{"formula": "SnGe4Si", "sg": "Imm2", "case": "(010) surface, 6.2 Å film, hydrogen-capped", "xc": "DFT (PBE)", "ionisation energy [eV]": 4.48}
{"formula": "B1 lanthanum phosphide", "xc": "DFT (PBEsol)", "remark": "doubtful", "electronic DOS in a window of about ±0.2 eV centered on the Fermi energy [states/eV per atom]": 0.101}
{"formula": "ordered Cd0.5Zn0.5Se (11-20) surface", "sg": "P3m1", "case": "4.1 Å thick film", "xc": "DFT (PBEsol)", "ionisation energy [eV]": 5.98}
{"formula": "NaGe2N3", "sg": "Cmc2_1", "xc": "HSE06@PBE", "computed lowest direct band-gap energy E_dir [eV]": 3.726}
{"formula": "chalcopyrite CuInS2", "sg": "I-42d", "case": "(110) surface, 5.9 Å film", "xc": "WC", "surface formation energy [J/m^2]": 0.55}
{"formula": "KO3Br (11-20) surface", "sg": "R3m", "case": "8.9 Å thick film", "xc": "HSEsol", "computed E_g [eV]": 5.67}
{"formula": "ordered In0.5Al0.5Sb", "sg": "P-4m2", "case": "ε_biaxial = +1%, strain plane (001)", "xc": "DFT (PBEsol)", "a-axis length [Å]": 4.526, "lattice parameter c [Å]": 6.264}
{"formula": "Zr3Ag", "sg": "P4/mmm", "case": "Cd substituting for Ag, under -1% of biaxial strain in the (001) plane, 1 in 8", "xc": "DFT (PBEsol)", "electronic DOS in a window of about ±0.4 eV centered on the Fermi energy [states/eV per atom]": 1.186}
{"formula": "B2 RhAl", "sg": "Pm-3m", "case": "(110) surface, 6.4 Å film", "xc": "DFT (PBE)", "electronic DOS in a window of about ±0.2 eV centered on the Fermi energy [states/eV per atom]": 0.476}
{"formula": "MoSSe", "sg": "P-3m1", "case": "isolated sheet, 1L nanosheet", "xc": "DFT (LDA)", "remark": "doubtful: it includes the strain energy of another functional's geometry", "E_form [eV per atom]": -0.86}
{"formula": "cobalt copper silicide CoCuSi4", "sg": "R-3m", "case": "(11-20) surface, 7.8 Å thick film", "xc": "DFT (r2SCAN)", "remark": "doubtful", "electronic DOS in a window of about ±0.2 eV centered on the Fermi energy [states/eV per atom]": 0.294}
{"formula": "ordered W0.5Mo0.5SSe", "sg": "P-6m2", "xc": "PBE+D3(BJ)", "a-axis length [Å]": 3.210, "lattice parameter c [Å]": 12.45}